First-principles data

Crystal, Space group, System, Method, Volume [Å³ per atom]
WVTaN3, "Amm2, no. 38", at 6 GPa, r2SCAN, 9.8
NbTiSr2O6, "P4/mmm, no. 123", -, PBE, 12.9